| Compound | Space group | Theory | Remark | Result |
|---|---|---|---|---|
| Sc8Co4SnSb3 | Cm | PET-OMat-S (machine-learned potential) | - | V/N 19.4 A^3/atom |
| tetragonal Sc4ZrNi5 | P4/mmm | MACE-MPA-0 (machine-learned potential) | without LO-TO splitting | highest optical phonon frequency at Γ 230 1/cm |